DFT results

We ran AM05 on a neutral Pd vacancy (site 3 of 5) in La3TiPd12 in P4/mmm, No. 123 (32-atom cell, chemical potentials of the pure elements) (remark: doubtful: it includes the strain energy of another functional's geometry) and found that its defect formation energy is 1.7 eV.
When a neutral Mo vacancy (next to 6 Mo and 6 Pt) in Mo5Pt4 in I4/mmm, No. 139 (27-atom cell, Mo-rich growth conditions) is calculated with HSE06 (remark: doubtful: it includes the strain energy of another functional's geometry), the defect formation energy is 2.3 eV.
We ran r2SCAN on a neutral Hf-on-V antisite in Hf2V3Rh in R-3m (24-atom cell, from the pure elements) and found that its defect formation energy is 0.8 eV.
When a neutral Sn vacancy (site 1 of 2) in CsKCdSn in Amm2, No. 38 (32-atom cell, chemical potentials of the pure elements) is calculated with r²SCAN+D3(BJ) (remark: doubtful), the defect formation energy is 1.6 eV.
We ran r2SCAN on a neutral Lu vacancy in NaLuRuH6 in F-43m (36-atom cell, from the pure elements) and found that its defect formation energy is 8.7 eV.
We ran PBEsol on a neutral native Hf interstitial in Hf12TiAl3 in P4/mmm, No. 123 (32-atom cell, chemical potentials of the pure elements) and found that its defect formation energy is 3.2 eV.
We ran PET-OMat-S (machine-learned potential) on a neutral Cu vacancy (site 2 of 5) in LaCu10In in Pmmm, No. 47 (24-atom cell, chemical potentials of the pure elements) and found that its defect formation energy is 1.2 eV.
We ran r²SCAN-L on a neutral native P interstitial in RhPO5 in C2/c, No. 15 (28-atom cell, chemical potentials of the pure elements) (remark: doubtful: it includes the strain energy of another functional's geometry) and found that its defect formation energy is -3.5 eV.
When a neutral Al-on-Yb antisite (20-fold site) in YbCuAl2 in C2/m (36-atom cell, from the pure elements) is calculated with PBEsol, the defect formation energy is 2.2 eV.
We ran PET-OMAD-S (machine-learned potential) on a neutral Te antisite on the Cd site (site 1 of 3) in Mg3Cd3S2Te4 in P1, No. 1 (36-atom cell, chemical potentials of the pure elements) and found that its defect formation energy is 2.3 eV.
When a neutral As vacancy (site 1 of 2) in ordered NbAs0.25P0.75 in Pmm2, No. 25 (32-atom cell, chemical potentials of the pure elements) is calculated with r2SCAN (remark: doubtful), the defect formation energy is 3.8 eV.
We ran PBEsol on a neutral Hf vacancy in MgHf2C in P63/mmc, No. 194 (32-atom cell, chemical potentials of the pure elements) and found that its defect formation energy is 4.5 eV.
When a neutral Ga antisite on the Cu site in PdCuGaO4 in Imma, No. 74 (28-atom cell, chemical potentials of the pure elements) is calculated with PBEsol (remark: doubtful), the defect formation energy is -1.9 eV.
When a neutral Ga vacancy in Sr2AgGa in P21/m, No. 11 (32-atom cell, chemical potentials of the pure elements) is calculated with MACE-MPA-0 (machine-learned potential), the defect formation energy is 0.8 eV.
We ran HSE06 on a neutral S vacancy in Sc2CS in R-3m, No. 166 (28-atom cell, chemical potentials of the pure elements) (remark: doubtful: it includes the strain energy of another functional's geometry) and found that its defect formation energy is 4.2 eV.
We ran r²SCAN+D3(BJ)-ATM on a neutral Sr antisite on the Hf site in Ba2SrHf2O7 in I4/mmm, No. 139 (24-atom cell, chemical potentials of the pure elements) (remark: doubtful: it includes the strain energy of another functional's geometry) and found that its defect formation energy is 10.0 eV.
When a neutral Ta vacancy in Ta2Nb5 in I4/mmm, No. 139 (35-atom cell, Nb-rich growth conditions) is calculated with r²SCAN+SOC, the defect formation energy is 3.0 eV.
When a neutral Hf vacancy in Hf2TiCN2 in P-3m1, No. 164 (24-atom cell, chemical potentials of the pure elements) is calculated with optB88-vdW (remark: doubtful: it includes the strain energy of another functional's geometry), the defect formation energy is 5.6 eV.
We ran PET-MAD-S 1.6 (machine-learned potential) on a neutral Zr antisite on the Ag site in ZrAgZn2 in P4/mmm, No. 123 (32-atom cell, chemical potentials of the pure elements) and found that its defect formation energy is 0.0 eV.
When a neutral Ca antisite on the Mg site (12-fold site) in CaMg6Cu6 in P6/mmm, No. 191 (39-atom cell, chemical potentials of the pure elements) is calculated with GAM (remark: doubtful: it includes the strain energy of another functional's geometry), the defect formation energy is 1.6 eV.
When a neutral La vacancy (next to 4 Bi and 8 La) in La6AlBi in P4/mmm, No. 123 (32-atom cell, chemical potentials of the pure elements) is calculated with PBEsol, the defect formation energy is 1.3 eV.
When neutral interstitial Ar in Ba2Sr2Pd in P4/mmm, No. 123 (30-atom cell, chemical potentials of the pure elements) is calculated with SevenNet-l3i5 (machine-learned potential), the defect formation energy is -1.1 eV.
We ran r2SCAN on neutral interstitial H in ScPt12Sn3 in P4/mmm, No. 123 (32-atom cell, chemical potentials of the pure elements) and found that its defect formation energy is 0.5 eV.
We ran LDA on a neutral Al antisite on the Ga site (site 4 of 4) in InGa4AlP6 in Pmm2, No. 25 (24-atom cell, chemical potentials of the pure elements) (remark: doubtful: it includes the strain energy of another functional's geometry) and found that its defect formation energy is -0.4 eV.
When a neutral Cs antisite on the K site in ordered Cs0.75K0.25Cl in Cmmm, No. 65 (32-atom cell, chemical potentials of the pure elements) is calculated with PET-OMat-S (machine-learned potential), the defect formation energy is -0.1 eV.
We ran PET-OMAD-S (machine-learned potential) on a neutral Rh antisite on the Pd site (next to 6 Pd and 6 Rh) in Rh2Pd7 in P-31m, No. 162 (27-atom cell, Pd-rich growth conditions) and found that its defect formation energy is -0.1 eV.
We ran r²SCAN+D3(BJ) on a neutral S vacancy (next to 1 Nb and 2 Sn) in SnHfNb2S8 in P2/m, No. 10 (24-atom cell, chemical potentials of the pure elements) and found that its defect formation energy is 1.5 eV.
When a neutral O vacancy (next to 3 Cr and 1 Mn) in Mn2Cr3FeO8 in R-3m, No. 166 (28-atom cell, chemical potentials of the pure elements) is calculated with PBEsol (remark: doubtful), the defect formation energy is 4.9 eV.
We ran r2SCAN on a neutral native Bi interstitial in Ca5Bi3O12 in P-62m, No. 189 (40-atom cell, chemical potentials of the pure elements) and found that its defect formation energy is -0.1 eV.
When a neutral Y vacancy in YScB4 in P6/mmm, No. 191 (24-atom cell, chemical potentials of the pure elements) is calculated with r2SCAN, the defect formation energy is 4.0 eV.
When a neutral Al vacancy (site 3 of 3) in InAl5As6 in P1 (36-atom cell, from the pure elements) is calculated with r2SCAN, the defect formation energy is 4.6 eV.
We ran HSE06 on neutral interstitial C in Pt6Zn8Al in R-3, No. 148 (30-atom cell, chemical potentials of the pure elements) (remark: doubtful: it includes the strain energy of another functional's geometry) and found that its defect formation energy is 3.1 eV.